Crystal	Space group	System	Functional	Remark	Result	experiment
SrAu$_2$SnSe$_4$	I222	-	LDA	doubtful: it includes the strain energy of another functional's geometry	formation energy -0.6 eV/atom	-
Zn$_2$TiO$_4$ (zinc orthotitanate)	Fd-3m	lithium substituting for zinc ($\mathrm{Li_{Zn}}$), substituted fraction x = 1/8	PBEsol	-	computed widest gap near the Fermi level 3.374 eV; computed gap between filled and empty levels 0.000 eV	undoped Zn2TiO4 (cubic inverse spinel, Fd-3m): optical gap = 3.44 eV (direct Tauc plot, phase assigned within multiphase powder, diffuse reflectance Tauc plot)
RuAl$_2$	I4/mmm	tantalum substituting for ruthenium ($\mathrm{Ta_{Ru}}$), substituted fraction x = 1/9	HSE06	doubtful: the k-mesh, or the interpolation on it, may be too coarse	net spin moment of the cell 0.250 μB; largest spin moment on one atom 0.075 μB	-
RuSn$_2$	I4/mcm	iron substituting for ruthenium ($\mathrm{Fe_{Ru}}$), 25% Fe doping	PBEsol+DMFT	-	largest lasting moment of a d shell in the paramagnet 1.772 μB; largest instantaneous moment of a d shell 2.256 μB	-